First-principles data

| Formula | Space group | Case | experiment | Method | net spin moment [μB/atom] |
|---|---|---|---|---|---|
| MnAs | P63/mmc | on the lattice of MnSb | unstrained MnAs (P63/mmc): saturation moment per atom 1.65 μB (0 K, absolute saturation) | LAK | 1.97 |